{"formula": "alpha-quartz SiO₂", "sg": "P3₂21", "case": "interstitial boron atom (Bᵢ), charge -1, atom: O with 1 B at 1.31 Å and 1 Si at 1.78 Å, part of the defect", "xc": "PBEsol ΔSCF on r²SCAN geometries", "remark": "such values missed their lab check", "E_B(O 1s) − E_B(O 1s, perfect crystal) [eV]": -2.22}
{"formula": "amorphous Al2O3 on amorphous InGaZn4O7", "case": "O atom (bonded to 3 Al at 1.76 to 1.84 Å; 2.2 Å from the defect's centre; 3.6 Å into the amorphous Al2O3 from the interface) at an O vacancy (charge 0; 5.1 Å into the amorphous Al2O3 from the interface) in a stack", "xc": "HSE06 ΔSCF", "remark": "atoms' shifts narrowly missed their lab check; one small model of the interface", "O 1s chemical shift relative to the same atom in the absence of the defect [eV]": 0.19}
{"formula": "amorphous InGaZnO4 of low density (4.75 g/cm³)", "case": "O atom (of a hydroxyl; neighbours Zn at 1.96 Å (which has 4 O), In at 2.22 Å (5 O); H at 0.963 Å; 0.96 Å from the defect) at interstitial H (charge -1; as a hydroxyl; nearest metals Zn at 2.4 Å, In at 2.7 Å, Ga at 3.0 Å, Zn at 3.4 Å and Zn at 4.0 Å)", "xc": "LAK ΔSCF on r²SCAN geometries", "remark": "a learned potential made the glass; metals trap two of the electrons, and in HSE06 such forms are almost never as stable as charge +1; includes a lasting rearrangement of the glass; without the cell's charged background, about 0.2 eV higher per unit of positive charge", "O 1s core-level shift (CLS) from the mean O binding energy in the pristine film [eV]": 1.50}
{"formula": "amorphous HfO2 on amorphous InGaZnO4", "case": "O atom (bonded to 1 H at 0.97 Å and 2 In at 2.11 to 2.14 Å; bonded to the added H; 5.0 Å into the amorphous InGaZnO4 from the interface) at interstitial H (charge +1; 5.8 Å into the amorphous InGaZnO4 from the interface) in a stack", "xc": "HSE06 ΔSCF", "remark": "atoms' shifts narrowly missed their lab check; one small model of the interface; includes a wider rearrangement of the stack", "O 1s chemical shift from the average binding energy in the bulk-like region of the amorphous InGaZnO₄ in the absence of the defect [eV]": 1.19}
{"formula": "amorphous In-Ga-O with In:Ga = 3:1", "case": "O atom (neighbours Ga at 1.89 Å (which has 4 O), In at 2.12 Å (5 O), In at 2.35 Å (7 O), In at 2.48 Å (6 O); 2.51 Å from the defect) at interstitial H (charge -1; as H on metal; nearest metals In at 1.8 Å, In at 1.9 Å, Ga at 2.8 Å, Ga at 3.2 Å and In at 3.5 Å)", "xc": "r²SCAN ΔSCF", "remark": "not checked against measurements; a learned potential made the glass; usually not the lowest form at this charge; without the cell's charged background, about 0.2 eV higher per unit of positive charge", "O 1s core-level shift (CLS) from the mean O binding energy in the pristine film [eV]": -0.13}
{"formula": "c-In₂O₃", "case": "oxygen–hafnium complex (Oᵢ–Hf_In), charge -1, on the In site with 6 O at 2.13 to 2.23 Å, atom: O with 1 Hf at 2.02 Å, 3 In at 2.14 to 2.38 Å and 4 O at 2.46 to 2.58 Å, part of the defect", "xc": "PBEsol ΔSCF on r²SCAN geometries", "remark": "such values missed their lab check", "E_B(O 1s) − E_B(O 1s, perfect crystal) [eV]": -1.33}
{"formula": "amorphous HfO2 on amorphous In3GaZn2O8", "case": "O atom (bonded to 1 Zn at 1.94 Å and 2 Hf at 2.03 to 2.15 Å; 0.1 Å into the amorphous HfO2 from the interface) in a stack", "xc": "PBEsol ΔSCF on HSE06 geometries", "remark": "atoms' shifts narrowly missed their lab check; one small model of the interface; includes this model's interface dipole", "O 1s chemical shift from the average binding energy in the bulk-like region of the amorphous In₃GaZn₂O₈ [eV]": -0.15, "O 1s XPS shift (initial-state part, referenced to the average peak position inside the amorphous In₃GaZn₂O₈ film) [eV]": -0.24, "O 1s final-state shift vs. the mean BE inside the a-In₃GaZn₂O₈ layer [eV]": 0.09}
{"formula": "amorphous Ga-Zn-O with Ga:Zn = 5:1", "case": "O atom (neighbours Ga at 1.81 Å (which has 4 O), Ga at 1.84 Å (4 O), Zn at 2.12 Å (5 O); 2.68 Å from the defect) at an O vacancy holding one H (charge +1; as H on metal; the missing O was bonded to 3 Ga; nearest metals Ga at 2.0 Å, Ga at 2.4 Å, Ga at 2.5 Å, Ga at 3.1 Å and Zn at 3.5 Å)", "xc": "LAK ΔSCF on r²SCAN geometries", "remark": "not checked against measurements; a learned potential made the glass; without the cell's charged background, about 0.2 eV higher per unit of positive charge", "O 1s core-level shift (CLS) from the mean O binding energy in the pristine film [eV]": -0.19}
{"formula": "amorphous In-Ga-O with In:Ga = 1:1", "case": "O atom (neighbours Ga at 1.88 Å (which has 4 O), Ga at 2.05 Å (5 O), In at 2.27 Å (6 O), In at 2.44 Å (6 O); 3.56 Å from the defect) at interstitial H (charge -1; as H on metal; nearest metals In at 1.9 Å, In at 2.0 Å, Ga at 2.6 Å, In at 2.9 Å and Ga at 3.4 Å)", "xc": "r²SCAN ΔSCF", "remark": "not checked against measurements; a learned potential made the glass; usually not the lowest form at this charge; includes a lasting rearrangement of the glass; without the cell's charged background, about 0.2 eV higher per unit of positive charge", "O 1s core-level shift (CLS) from the mean O binding energy in the pristine film [eV]": 0.17}
{"formula": "monoclinic HfO₂(010) sandwiched between TiN(001) electrodes", "case": "O atom (bonded to 2 Hf at 1.96 to 2.00 Å and 1 Ti at 2.05 Å; 2.9 Å from the defect's centre; 2.0 Å into the monoclinic HfO2(010) from the electrode's outer plane) at O on N's site (in the electrode's outer plane) in a stack", "xc": "LAK ΔSCF on r²SCAN geometries", "remark": "atoms' shifts narrowly missed their lab check; one small model of the interface; the stack has a lower, rebuilt form", "O 1s chemical shift relative to the same atom in the absence of the defect [eV]": 0.08}
{"formula": "amorphous Al2O3 on β-Ga2O3(-201)", "case": "mean line of the regular O atoms inside the amorphous Al2O3 in a stack", "xc": "HSE06 ΔSCF", "remark": "one small model of the interface; the glass has partly ordered; includes this model's interface dipole", "ΔE_B(O 1s) relative to the average inside β-Ga₂O₃ [eV]": 0.06}
{"formula": "amorphous In-Ga-Zn oxide (In:Ga:Zn = 1:3:6)", "case": "O atom (neighbours Ga at 1.93 Å (which has 4 O), Zn at 2.00 Å (4 O), Zn at 2.00 Å (4 O), In at 2.51 Å (5 O); 2.87 Å from the defect) at an O vacancy (charge +2; the missing O was bonded to 1 In and 2 Zn; nearest metals In at 2.3 Å, Zn at 2.6 Å, Zn at 2.9 Å, Zn at 2.9 Å and Zn at 3.1 Å)", "xc": "HSE06 ΔSCF on r²SCAN geometries", "remark": "not checked against measurements; a learned potential made the glass; without the cell's charged background, about 0.2 eV higher per unit of positive charge", "O 1s core-level shift (CLS) from the mean O binding energy in the pristine film [eV]": 0.37}
{"formula": "periclase (MgO)", "case": "interstitial oxygen (Oᵢ), charge 0, atom: O with 1 O at 1.43 Å and 3 Mg at 1.92 Å, part of the defect", "xc": "PBEsol ΔSCF on r²SCAN geometries", "remark": "such values missed their lab check", "E_B(O 1s) − E_B(O 1s, perfect crystal) [eV]": 1.84}
{"formula": "HfO₂/SiO₂ gate stack on Si(001)", "case": "O atom (bonded to 2 Si at 1.59 to 1.65 Å with an angle of 136°; 2.7 Å from the defect's centre; 0.6 Å into the amorphous SiO2 from the SiO2/HfO2 interface nearest the channel's upper face) at an O vacancy (charge 0; 2.7 Å into the amorphous SiO2 from the SiO2/HfO2 interface nearest the channel's upper face) in a stack", "xc": "PBEsol ΔSCF on HSE06 geometries", "remark": "atoms' shifts narrowly missed their lab check; one small model of the interface", "O 1s chemical shift relative to the same atom in the absence of the defect [eV]": -0.31, "O 1s chemical shift due to initial-state effects, relative to the same atom in the defect-free system [eV]": -0.10, "O 1s ΔBE, final-state part (with defect minus without, same atom) [eV]": -0.21}
{"formula": "amorphous 4:1:1 indium-gallium-zinc oxide", "case": "O atom (neighbours Zn at 1.93 Å (which has 4 O), Zn at 1.94 Å (4 O), In at 2.08 Å (5 O), In at 2.37 Å (6 O)), quenched, defect-free, sample ID 1", "xc": "r²SCAN ΔSCF", "remark": "not checked against measurements; a learned potential made the glass", "O 1s core-level shift (CLS) from the mean O binding energy in the pristine film [eV]": 0.18}
{"formula": "amorphous In-Zn-O with In:Zn = 1:1", "case": "O atom (neighbours Zn at 1.94 Å (which has 4 O), In at 2.08 Å (6 O), In at 2.17 Å (6 O), In at 2.18 Å (5 O); 2.93 Å from the defect) at an O vacancy holding two H (charge 0; as two H on metals; the missing O was bonded to 4 In; nearest metals In at 2.1 Å, In at 2.1 Å, In at 2.3 Å, In at 2.5 Å and In at 3.5 Å)", "xc": "HSE06 ΔSCF on r²SCAN geometries", "remark": "not checked against measurements; a learned potential made the glass; includes a lasting rearrangement of the glass", "O 1s core-level shift (CLS) from the mean O binding energy in the pristine film [eV]": 0.44}
{"formula": "clean Al(111) surface", "case": "O atom (bonded to 2 O, and to Al of the surface) of intact adsorbed O3, adsorbed at a surface density of 0.91 × 10¹⁴ per cm²", "xc": "r²SCAN ΔSCF on r²SCAN+rVV10 geometries", "remark": "not checked against measurements; at best metastable, as a reacted form is lower", "core-level O 1s binding-energy shift (relative to O bonded to 2 O in gaseous O3, after adding the adsorbate-free surface's work function) [eV]": -9.76, "initial-state part of the O 1s shift (relative to O bonded to 2 O in gaseous O3, after adding the adsorbate-free surface's work function) [eV]": -4.31, "final-state (screening) part of the O 1s shift (relative to O bonded to 2 O in gaseous O3, after adding the adsorbate-free surface's work function) [eV]": -5.45}
{"formula": "Mo(110)/a-SiO₂/Mo(110) stack with 1.8 extra O atoms per nm²", "case": "O atom (bonded to 2 Si at 1.62 Å with an angle of 139°; 4.4 Å into the amorphous SiO2 from the electrode's outer plane) in a stack", "xc": "r²SCAN ΔSCF", "remark": "atoms' shifts narrowly missed their lab check; one small model of the interface; the stack has a lower, rebuilt form; the shift's zero is unsure by a few tenths of an eV", "O 1s peak shift toward higher binding energy from the average position in a-SiO₂ at 3 to 5.5 Å from the metal surface [eV]": 0.44}
{"formula": "CoSi₂(111) without adsorbates, its outer trilayer consisting of one Co plane between two Si planes", "case": "O atom (bonded to C, and to Si of the surface) of intact adsorbed COS, adsorbed at a surface density of 0.91 × 10¹⁴ per cm²", "xc": "PBEsol ΔSCF on r²SCAN+rVV10 geometries", "remark": "not checked against measurements; at best metastable, as a reacted form is lower", "O 1s binding energy plus the adsorbate-free surface's work function minus the 1s binding energy of O bonded to C in gaseous COS [eV]": -3.50}
{"formula": "amorphous Al2O3 between Mo(110) electrodes with 6.2 more O per nm²", "case": "O atom (bonded to 1 Al at 1.83 Å and 4 Mo at 2.21 to 2.54 Å; 1.2 Å outside the electrode's outer plane) in a stack", "xc": "r²SCAN ΔSCF", "remark": "atoms' shifts narrowly missed their lab check; one small model of the interface; the stack has a lower, rebuilt form; the shift's zero is unsure by a few tenths of an eV", "O 1s peak shift toward higher binding energy from the average position in a-Al₂O₃ at 3 to 5.5 Å from the metal surface [eV]": -1.06}
{"formula": "4H-SiC(0001), with one H on each top Si atom", "case": "O atom (in ClMoO2; bonded to Mo; one of 2 alike) of the adsorbed product of the step Si-H* + MoO2Cl2 → Si-MoO2Cl* + HCl, coverage 1.02 per nm²", "xc": "r²SCAN ΔSCF on r²SCAN+rVV10 geometries", "remark": "not checked against measurements; the product may have lower forms; less sure, as electrons probably drifted into a level that the hole pulls down", "O 1s BE shift (reference: O attached to Mo in MoO₂Cl₂ vapor) [eV]": -2.13, "O 1s core-level shift minus its initial-state part, relative to O bonded to Mo in gas-phase MoO₂Cl₂ [eV]": -1.71}
{"formula": "bare TiN(100)", "case": "O atom (bonded to C, and to Ti of the surface; O-C 1.23 Å, O-surface Ti 2.11 Å) of intact adsorbed Mo(CO)6, coverage 0.86 per nm²", "xc": "RPBE ΔSCF on r²SCAN+rVV10 geometries", "remark": "not checked against measurements", "core-level shift (CLS) of O 1s, after addition of the surface's pre-adsorption work function, with respect to O bound to C in the free hexacarbonylmolybdenum(0) molecule [eV]": -5.24}
{"formula": "amorphous Al₂O₃/amorphous InGaZnO₄ heterostructure", "case": "O atom (bonded to 1 H at 0.98 Å, 1 Ga at 1.88 Å and 1 Zn at 2.02 Å; bonded to the added H; 2.2 Å into the amorphous InGaZnO4 from the interface) at Si on Ga's site with added H (charge +2; 2.2 Å into the amorphous InGaZnO4 from the interface) in a stack", "xc": "r²SCAN ΔSCF on HSE06 geometries", "remark": "atoms' shifts narrowly missed their lab check; one small model of the interface; includes a wider rearrangement of the stack", "O 1s chemical shift from the average binding energy in the bulk-like region of the amorphous InGaZnO₄ in the absence of the defect [eV]": 1.78}
{"formula": "amorphous In-Zn oxide (In:Zn = 1:5)", "case": "O atom (neighbours Zn at 1.95 Å (which has 4 O), Zn at 1.96 Å (4 O), Zn at 2.06 Å (4 O), Zn at 2.10 Å (4 O)), defect-free, quenched sample 2", "xc": "r²SCAN ΔSCF", "remark": "not checked against measurements; a learned potential made the glass", "O 1s core-level shift (CLS) from the mean O binding energy in the pristine film [eV]": 0.34}